Calculated properties

| crystal | symmetry | case | functional | remark | result | experimental value |
|---|---|---|---|---|---|---|
| LaCuSn | P63mc, No. 186 | - | GGA-PBEsol | - | mean atomic volume 23.7 Å^3/atom | - |
| CsMgBeBr5 | P1, No. 1 | on the lattice of CsMgBeCl5 | r²SCAN | without LO-TO splitting | highest Γ-point phonon frequency 560 1/cm | - |
| MgSiO3 post-perovskite | - | - | r2SCAN+D3(BJ) | - | lowest zone-centre optic mode frequency (negative when imaginary) 216.1 1/cm; lattice thermal conductivity (κxx + κyy + κzz)/3 at 300 K 18.33 W m-1 K-1; isotropic average of the lattice thermal conductivity tensor at 300 K in the absence of isotopic disorder 18.68 W m-1 K-1 | MgSiO3 (enstatite, Pbca): thermal conductivity = 4.47 W/(m K) (293 K) |
| PbB2SO2F2 | Cm, No. 8 | - | r2SCAN+rVV10 | - | conduction-band effective mass 0.51 m_e | - |